silver zinc aluminum telluride AgZn$_{2}$AlTe$_{4}$ [No. 111], (101) slab
functional: r2SCAN+rVV10
remark: may be polar
specific surface energy: 0.48 J m⁻²

CdZn2Sn3N6 [Pna21], (210) surface
functional: r2SCAN+rVV10
remark: may be polar
specific surface energy: 1.74 J m⁻²

MgCuZn [Imma], (011) surface
functional: r²SCAN
specific surface energy: 1.41 J m⁻²

BaGeN$_{2}$ [No. 122], (301) slab
functional: r2SCAN+rVV10
remark: may be polar
specific surface energy: 1.38 J m⁻²

KBa$_{2}$SrRu$_{2}$O$_{9}$ [No. 194], (10$\bar{1}$4) slab
functional: r²SCAN
specific surface energy: 0.65 J m⁻²

gold titanium nitride Au$_{2}$Ti$_{4}$N$_{3}$ [No. 164], (0001) slab
functional: r²SCAN
specific surface energy: 0.96 J m⁻²

potassium manganese telluride KMnTe$_{2}$ [No. 119], (112) slab
functional: r²SCAN
specific surface energy: 0.21 J m⁻²

yttrium iridium telluride YIrTe$_{4}$ [No. 62], (001) slab
functional: r2SCAN+rVV10
remark: perhaps lowered by a distortion
specific surface energy: 0.61 J m⁻²

K$_{2}$La(NO$_{3}$)$_{5}$·2H$_{2}$O [No. 43], (110) slab
functional: r²SCAN
specific surface energy: 0.19 J m⁻²

MgGeV$_{2}$O$_{8}$ [No. 1], (010) slab
functional: r²SCAN
specific surface energy: 0.70 J m⁻²

ErLuNi [Pnma], (112) surface, no spin
functional: r²SCAN
remark: perhaps lowered by a distortion
specific surface energy: 1.26 J m⁻²

VNi12AuZn2 [I4/mmm], (101) surface
functional: r²SCAN
specific surface energy: 2.18 J m⁻²